DFT results

formula, system, method, remark, result
clean (100) surface of TiN, "reaction Ru(tmm)(CO)3 → RuC7H6O3* (in which its C bonds to the surface's N; Ru(tmm)(CO)3 = tricarbonyl(trimethylenemethane)ruthenium), 1.16 nm² cell", r2SCAN+rVV10, not checked against measurements, energy change of reaction from isolated reactants to adsorbed products -1.32 eV
a-Al2O3 (7.2 OH/nm²), "reaction [C4H10O3Si]H* + MoO2Cl2 → [C4H10O3Si]MoO2Cl* + HCl at a full inhibitor layer of butyltrihydroxysilane (bound by Si(nBu)(OH)3 + OH* → SiC4H11O3* + H2O; 3.6 per nm²), 1.11 nm² cell", HSE06-D3(BJ)//r2SCAN+rVV10, not checked against measurements; one patch of a glass that a learned potential made; the slab has a lower form, reaction energy from the separated reactants to the separated products -0.28 eV
a-Si3N4 with 4.3 NH2/nm² and 4.3 NH/nm², "reaction APTES → SiC9H23NO3* (in which the surface's N-Si bond parts; APTES = (3-aminopropyl)triethoxysilane), 1.16 nm² cell", HSE06-D3(BJ)//r2SCAN+rVV10, not checked against measurements; its edge-sharing tetrahedra may be unusually reactive; one patch of a glass that a learned potential made; other bonds change too; the slab has a lower form, "energy change from isolated reactants to adsorbed products, surface annealed -1.64 eV"
step SiF* + H* → HF* + Si* on the (211) facet of Rh, -, rev-vdW-DF2, not checked against measurements, reaction energy at infinite separation of the adsorbed species 1.65 eV
reaction Ru(C6H6)(chd)* → Ru(chd)* + C6H6* on Ru(0001), "chd: 1,3-cyclohexadiene", optB88-vdW//rev-vdW-DF2, this method puts whole depositions too far uphill, reaction energy at infinite separation of the adsorbed species -2.51 eV
"SiOCH, modeled as methylated amorphous SiO2 with 2.8 Si-CH3 and 1.4 OH per nm²", "reaction O-H* + Ru(C6H6)(chd) → O-Ru(C6H6)(chd·H)* (Ru(C6H6)(chd) = (benzene)(1,3-cyclohexadiene)ruthenium), 1.45 nm² cell", optB88-vdW//r2SCAN+rVV10, not checked against measurements; one patch of a glass that a learned potential made; the slab may have a lower form, energy change of reaction from isolated reactants to adsorbed products -0.96 eV
the reaction Ti(CH3CH(CH3)O)* → Ti(CH3C(CH3)O)* + H* on Si-terminated C54-TiSi2(111), -, optB88-vdW//rev-vdW-DF2, this method puts whole depositions too far uphill, reaction energy at infinite separation of the adsorbed species 0.61 eV
dissociation of SiCl2OC(CH3)(CHC(CH3)(O))* into SiClOC(CH3)(CHC(CH3)(O))* and Cl* on Ru/Si-terminated RuSi(110) (CsCl structure), -, optB88-vdW//rev-vdW-DF2, not checked against measurements, reaction energy at infinite separation of the adsorbed species 0.49 eV
step in which adsorbed MoCl5 and adsorbed Si react to give adsorbed MoCl4 and adsorbed SiCl on Mo(111), -, r2SCAN+rVV10//rev-vdW-DF2, this method puts whole depositions too far uphill, reaction energy at infinite separation of the adsorbed species 0.79 eV
"O-transfer step from adsorbed CF3C(O)2CHC(O)O to the Cu(111) surface, CF3C(O)2CHC(O)O* → CF3C(O)2CHCO* + O*", -, rev-vdW-DF2, not checked against measurements, reaction energy at infinite separation of the adsorbed species 0.41 eV
clean W(110), "reaction MoO2Cl2 → MoO2Cl2* (between the inhibitors) at a full inhibitor layer of butylphosphonic acid (bound by BuPO3H2 → PC4H10O3* + ½ H2; 5.4 per nm²), less one molecule per cell,, 1.48 nm² cell", optB88-vdW//r2SCAN+rVV10, "not checked against measurements; the inhibitors move aside, over an unknown barrier; the reference layer relaxed to a lower form", energy change of reaction from isolated reactants to adsorbed products -2.80 eV
chlorine-assisted abstraction CH3OH* + Cl* → CH3O* + HCl* on Ir(111) precovered with 7.8 Cl per nm², 1.03 nm² cell, r2SCAN+rVV10//rev-vdW-DF2, "not checked against measurements; the layer rearranges into a higher form than its reference, and a lower one may exist; the search may have missed a lower arrangement of the layer", reaction energy at infinite separation of the adsorbed species 1.21 eV
NiI2(ads) → NiI(ads) + I(ads) on NiSi(111) with mixed Ni/Si termination, -, RPBE//rev-vdW-DF2, this method puts whole depositions too far uphill, reaction energy at infinite separation of the adsorbed species -0.71 eV
clean p(2×2)-reconstructed Si(100) surface with buckled dimers, "etch step (*Si)2(*SiBr)SiBr → the surface without it + SiBr2(g) (SiBr2 leaving, with its neighbour's Br; once the site has reacted with 1 Br2), 1.18 nm² cell", HSE06-D3(BJ)//r2SCAN+rVV10, r2SCAN+rVV10 missed its lab check on desorption; for the first to leave a perfect terrace, reaction energy to the separated products 5.94 eV; product desorption energy 2.91 eV
Si0.5Ge0.5(100)-(2×1) with its dimer atoms each bearing one F, "etch step (*Ge)GeF3 + H(g) → *Ge• + GeHF3(g) (H• breaking the last Ge-Ge back bond; once the site has reacted with 2 F2), 1.22 nm² cell", RPBE//r2SCAN+rVV10, not checked against measurements; one random arrangement of the alloy, reaction energy from the separated reactants to the separated products -2.44 eV